Calculated properties

Within DFT (r2SCAN), an O atom (bonded to 1 Ga and 2 Zn; 3.77 Å from the defect) at interstitial H (charge -1; as a hydroxyl; nearest metals Ga at 2.2 Å, Ga at 2.2 Å, Zn at 2.4 Å, Ga at 2.9 Å and Ga at 3.1 Å) in amorphous Ga-Zn oxide (Ga:Zn = 2:1) (remark: not checked against measurements; a learned potential made the glass; metals trap two of the electrons; without the cell's charged background, about 0.2 eV higher per unit of positive charge; with the core hole its sign may differ) is found to have an initial-state O 1s binding-energy shift (relative to its element's mean in the defect-free film) of -1.13 eV and an initial-state O 1s binding-energy shift (relative to the same atom without the defect) of -0.03 eV.
the reaction Al(C2H5)2* + CuI* → Al(C2H5)2I* + Cu* on Al/Cu-terminated η2-CuAl(001) (axes b < c < a) was studied in harmonic transition-state theory on optB88-vdW//rev-vdW-DF2 (remark: the same calculation in rev-vdW-DF2 missed its lab check on barriers), where its log10 of the forward rate constant in s⁻¹ (200 °C, per site at unit coverages) equals 5.1, its log10 of the forward rate constant in s⁻¹ (300 °C, per site at unit coverages) equals 6.4, its log10 of the forward rate constant in s⁻¹ (400 °C, per site at unit coverages) equals 7.4 and its log10 of the backward rate constant in s⁻¹ (300 °C, per site at unit coverages) equals 8.1.
Within RPBE-D3//r²SCAN+rVV10, SiMe4 adsorbed on amorphous Al2O3 with 7.2 F per nm² (molecular adsorbate, areal density 0.90 nm⁻²) (remark: not checked against measurements; one small patch, and a learned potential made the glass; the surface is metastable, as it has a lower form) is found to have an adsorption energy (negative if bound) of -0.59 eV.
Within optB88-vdW//rev-vdW-DF2, adsorbed H2O on Ru(0001) (cyclopentadienyl precoverage 1.9 nm⁻²) (simulation cell of 1.59 nm² in the surface plane) (remark: the same calculation in rev-vdW-DF2 missed its lab check on clean surfaces) is found to have an adsorption energy (negative if bound) of -0.51 eV.
Within rev-vdW-DF2//r²SCAN+rVV10, the reaction In(CH3)2* → InCH3* + CH3* (decomposition of an adsorbed fragment; the group's CH3 moves to a surface Si atom that is three or more bonds from its site, and its In atom bonds to a surface Si atom that is two bonds from its site) at the two atoms of one dimer (Si-In(CH3)2 and Si-CH3) on otherwise clean 2×1 surface of fully strained Si0.5Ge0.5(001) on Si, in-plane strain −2.0% (2.36 nm² slab cell) (remark: r2SCAN+rVV10 missed its lab check on barriers; a state with two lone dangling bonds may have a lower, spin-polarized form; one random arrangement of the alloy) is found to have an activation barrier (from the start of the path) of 0.13 eV and a reverse barrier of 1.16 eV.
B on N's site next to Si on B's site in h-BN [P63/mmc] (at the measured lattice, charge 0, spin 1/2, about Cs symmetry, nucleus: N with 3 B at 1.43 to 1.46 Å, 2.54 Å from the atom with the most spin, mean of 2 alike) was studied in DD-PBE0 on HSE06 geometries, where its isotropic ¹⁴N hyperfine coupling a equals 1.81 MHz, its axial ¹⁴N hyperfine coupling b (A∥ = a + 2b) equals 1.32 MHz and its net spin on the atom (in its Voronoi cell) equals 0.024 electrons.
Within ωB97X-D3(BJ), gaseous P(NHMe)3⁺ (doublet, cation of: tris(methylamino)phosphine) is found to have a P-N distance (center to ligand) of 1.637 Å, a smallest N-P-N angle of 108 degrees and a largest N-P-N angle of 110 degrees.
Within binary-encounter-Bethe (BEB) theory on G0W0 levels//ωB97X-D3(BJ), gaseous c-C4F8 (name: octafluorocyclobutane) (remark: this method missed its lab check) is found to have a peak total electron-impact ionization cross section of 14.8 Å².
Within LAK on r²SCAN geometries, an O atom (of a hydroxyl; neighbours Ga at 1.97 Å (which has 5 O), In at 2.15 Å (6 O), Zn at 2.21 Å (5 O); H at 0.997 Å; 1.0 Å from the defect) at interstitial H (charge +1; as a hydroxyl; nearest metals Zn at 2.5 Å, Ga at 2.6 Å, In at 2.6 Å, Ga at 2.8 Å and Ga at 2.8 Å) in amorphous InGaZnO_x (In/Ga/Zn molar ratio 1/4/1) (remark: such values missed their lab check; a learned potential made the glass; includes a lasting rearrangement of the glass) is found to have a quadrupole coupling C_Q of ¹⁷O of -5.15 MHz and a field-gradient asymmetry η of 0.74.
Within r²SCAN ΔSCF on HSE06 geometries, an O atom (bonded to 1 H at 0.97 Å, 3 Zn at 2.07 to 2.27 Å and 1 In at 2.39 Å; bonded to the added H; 7.0 Å into the amorphous InGaZn4O7 from the interface) at N on O's site with added H (charge +5; spin moment 1 μB; 6.7 Å into the amorphous InGaZn4O7 from the interface) in a stack of a-Al2O3/a-InGaZn4O7 stack (remark: atoms' shifts narrowly missed their lab check; one small model of the interface; the mean of any spin-split line; includes a wider rearrangement of the stack; an unsure alignment; atoms move off their sites) is found to have a core-level O 1s binding-energy shift (relative to the same atom without the defect) of 2.74 eV.
The point defect S_i in TiAlN2 [I41/amd, #141] (lowest-energy site, S referenced to gas-phase S2) was studied in PBEsol on rescaled r²SCAN geometries (remark: not checked against measurements; the small cell strains the interstitial, raising its energy), where its solution energy (without zero-point energy) equals 5.15 eV and its solution energy (with zero-point energy from r2SCAN) equals 5.21 eV.
Within DFT (r2SCAN), an O atom (bonded to 3 In and 1 Zn at 2.04 to 2.22 Å) in amorphous InGaZnO_x (In/Ga/Zn molar ratio 5/1/6) (defect-free, melt-quenched sample 5) (remark: such values missed their lab check; a learned potential made the glass) is found to have a quadrupole coupling C_Q of ¹⁷O of 2.42 MHz and a field-gradient asymmetry η of 0.67.